DFT-r2SCAN gives RuFeP [P4/nmm, tetragonal] an atomic volume of 12.3 Å³/atom. DFT-r2SCAN predicts that Ti2NbGa4 [I4/mmm] has an imaginary part of the dielectric constant due to interband transitions at 0.5 eV of 53, an imaginary part of the dielectric constant due to interband transitions at 0.75 eV of 29, an imaginary part of the dielectric constant due to interband transitions at 1 eV of 24, an imaginary part of the dielectric constant due to interband transitions at 1.25 eV of 22, an imaginary part of the dielectric constant due to interband transitions at 1.5 eV of 21 and an imaginary part of the dielectric constant due to interband transitions at 2 eV of 19. DFT-r2SCAN predicts that Sn2Ga3PtCa3 [P-62m, hexagonal] has a single-crystal elastic constant C11 of 95.5 GPa, a single-crystal elastic constant C12 of 39.0 GPa, a single-crystal elastic constant C13 of 39.3 GPa, a single-crystal elastic constant C33 of 119 GPa and a single-crystal elastic constant C44 of 53.0 GPa. DFT-r2SCAN predicts that Sn5Au4Ca [Immm, orthorhombic] has a plasma energy of 4.30 eV, a square root of the mean-square Fermi velocity of 6.90 ×10⁵ m/s, a ρλ of 19.7 ×10⁻¹⁶ Ω m², a minimum plasma frequency of 3.35 eV, a largest principal value of ω_p of 5.28 eV and a ρλ along the most favorable axis of 14.2 ×10⁻¹⁶ Ω m². DFT-HSE06 predicts that Cr2BaSe4 [Pmmn, orthorhombic] has a calculated band-gap energy of 1.74 eV. r2SCAN+rVV10 predicts that K3NbTe4 [I-43m] has a formation enthalpy of -0.94 eV atom⁻¹. r2SCAN+U gives PdCoO4 [P2_1/c, monoclinic] a magnetic moment of 0.17 Bohr magnetons per atom. DFT-r2SCAN predicts that InTi4AsN2 [P-6m2, hexagonal] has a mean Ti Bader volume of 9.7 Å³, a mean In Bader volume of 25.6 Å³, a mean As Bader volume of 20.4 Å³ and a mean N Bader volume of 12.1 Å³. r2SCAN+rVV10 gives C8H14N2O2 [P-1, triclinic] a shortest C–H distance of 1.08 Å, a shortest C–O distance of 1.23 Å, a shortest O–N distance of 1.26 Å and a shortest C–N distance of 1.31 Å. DFT-r2SCAN predicts that Ir4VY2Si3 [P-4m2, tetragonal] has a single-crystal elastic constant C11 of 275 GPa, a single-crystal elastic constant C12 of 151 GPa, a single-crystal elastic constant C13 of 146 GPa, a single-crystal elastic constant C33 of 264 GPa, a single-crystal elastic constant C44 of 68.3 GPa and a single-crystal elastic constant C66 of 101 GPa. DFT-r2SCAN predicts that NiMo2VP4 [P-3m1, trigonal] (remark: metallic, and in good metals electrons carry most of the heat) has a Pugh's ratio B/G of 1.44, a speed of longitudinal sound waves of 7.27 km s⁻¹, a transverse sound velocity of 4.36 km s⁻¹, a v_m of 4.83 km s⁻¹, a Debye characteristic temperature of 600 K and a minimum lattice thermal conductivity of 1.6 W m⁻¹ K⁻¹. DFT-r2SCAN predicts that Mo5W2 [C2/m, monoclinic] has a Fermi-level DOS including spin-orbit effects of 0.51 per eV per atom.